Ca7AgV8O16 (No. 5)
functional: DFT (r2SCAN)
calculated bandgap energy: 0.09 eV

zinc-blende BePo
functional: r²SCAN+rVV10
calculated bandgap energy: 1.91 eV

Li2BaGeS4 (No. 121)
functional: G0W0 with spin-orbit coupling
calculated bandgap energy: 4.06 eV
measured: band gap 3.66 eV (tetragonal)

W3TeO12 (P1)
functional: hybrid DFT (HSE06)
calculated bandgap energy: 3.33 eV

Na3Au2Bi3 (No. 63)
functional: HSE06 with spin-orbit coupling
calculated bandgap energy: 0.00 eV

Cs2BaCl4 (I-42d)
functional: r²SCAN+rVV10
calculated bandgap energy: 5.74 eV

CaBe8Cd7Sn16P32 (No. 81)
functional: r²SCANh
calculated bandgap energy: 1.69 eV

CdZnTeSe (No. 160)
functional: hybrid DFT (HSE06)
calculated bandgap energy: 1.65 eV

MgIn2Se2S2 (No. 166)
functional: HSE06+D3
calculated bandgap energy: 2.25 eV

Zn2TiO4 (Imma)
functional: r²SCANh
calculated bandgap energy: 2.82 eV
measured: Zn2TiO4 (cubic inverse spinel, Fd-3m): optical gap 3.56 eV (direct Tauc plot, phase assigned within multiphase powder, diffuse reflectance Tauc plot)

BaRhIn6 (No. 123)
functional: DFT (r2SCAN)
calculated bandgap energy: 0.00 eV

Ag4O3 (No. 141)
functional: DFT (r2SCAN)
calculated bandgap energy: 0.00 eV

AgHg2BS4 (No. 31)
functional: hybrid DFT (HSE06)
calculated bandgap energy: 1.66 eV

Nd2O3 (P-3m1)
functional: DD-r²SCANH
remark: 4f levels left out
calculated bandgap energy: 6.10 eV
measured: band gap 4.6 eV

Ba2Ta2O7 (No. 63)
functional: DFT (r2SCAN)
calculated bandgap energy: 3.46 eV

Zn4TeSe3 (No. 215)
functional: HSE06+D3
calculated bandgap energy: 2.17 eV

tetragonal BaCu2S2
functional: DD-r²SCANH with spin-orbit coupling
calculated bandgap energy: 1.46 eV
measured: BaCu2S2 (α, Pnma): band gap 2.3 eV

PbP7 (No. 14)
functional: DD-RSH-CAM with spin-orbit coupling
calculated bandgap energy: 1.15 eV

Sc2O3 (No. 167)
functional: DD-RSH-CAM
calculated bandgap energy: 7.48 eV
measured: Sc2O3 (cubic, Ia-3): band gap 6.0 eV

ZnNi4O5 (No. 12)
functional: r²SCAN+U
calculated bandgap energy: 2.87 eV

Hg7Cd24SnSe32 (No. 215)
functional: hybrid DFT (HSE06)
calculated bandgap energy: 0.43 eV

Zr3SnO8 (No. 1), spin-unpolarized
functional: DFT (r2SCAN)
calculated bandgap energy: 4.06 eV

CaCd7Be8O16 (No. 82)
functional: r²SCANh
calculated bandgap energy: 2.95 eV

Ag24TcP7Te32 (No. 1)
functional: hybrid DFT (HSE06)
calculated bandgap energy: 0.90 eV

BaCaGaF7 (No. 13)
functional: DFT (r2SCAN)
calculated bandgap energy: 7.12 eV

Na2ZnGeO4 (Pc)
functional: QSGW
calculated bandgap energy: 7.44 eV

SrCd2As2 (No. 164)
functional: DD-RSH-CAM with spin-orbit coupling
calculated bandgap energy: 0.90 eV

Ba2MgSi2O7 (No. 113)
functional: hybrid DFT (HSE06)
calculated bandgap energy: 6.35 eV
measured: Ba2MgSi2O7 (phase not stated): band gap 7.44 eV (approximate, host of Eu-doped phosphor, photoluminescence excitation)

Zr2Al3C4 (P63/mmc), no spin
functional: DFT (r2SCAN)
calculated bandgap energy: 0.00 eV

RuTeSe (No. 198)
functional: an optimally tuned hybrid with spin-orbit coupling
calculated bandgap energy: 0.64 eV

HfSeS (No. 156)
functional: r²SCAN+D4
calculated bandgap energy: 1.06 eV

Cd3(PO4)2 (No. 14)
functional: hybrid DFT (HSE06)
calculated bandgap energy: 4.06 eV